{"formula": "Cd4ZnS4Te", "sg": "Imm2", "case": "neutral S vacancy (site 4 of 4), 30-atom cell, from the pure elements", "xc": "DFT-r2SCAN", "formation energy E_f [eV]": 3.18}
{"formula": "(100) C3Si2W surface", "sg": "I-4m2, tetragonal", "case": "4.7 Å thick film", "xc": "DFT-HSE06", "CBM depth below vacuum [eV]": 5.00}
{"formula": "Rh2CoAl intermetallic", "sg": "Fm-3m, cubic", "case": "(110) surface plane, 8.3 Å thick film", "xc": "DFT (LDA)", "remark": "doubtful", "spin polarization near E_F [%]": -65.67}
{"formula": "Ca2Pd intermetallic", "sg": "P31m, trigonal", "case": "Zn_{Pd} (site 2 of 2), on 1 of 9 sublattice sites", "xc": "MACE-MPA-0 (machine-learned potential)", "substitution energy [eV]": 1.13}
{"formula": "Sr2Ag4GaSn3 intermetallic", "sg": "C222, orthorhombic", "case": "Ba_{Sr}, on 1 of 6 sublattice sites", "xc": "DFT-r2SCAN", "average bond length at the dopant site (16 nearest neighbors) [Å]": 3.651}
{"formula": "GeSe2Sn2Te2", "sg": "C2/m, monoclinic", "xc": "DFT (LDA)", "volume [Å^3/atom]": 26.9}
{"formula": "Ba2RuO2Se2", "sg": "C2/m", "case": "As substituting for Se, 12.5% As", "xc": "DFT-r2SCAN", "remark": "doubtful: the cells may differ in a second way, such as a distortion that only some of them made, so their differences needn't come from the stated change", "average bond length at the dopant site (2 nearest neighbors) [Å]": 2.432}
{"formula": "SrAgZn2In", "sg": "Imm2", "xc": "DFT-PBEsol", "formation enthalpy [eV/atom]": -0.24}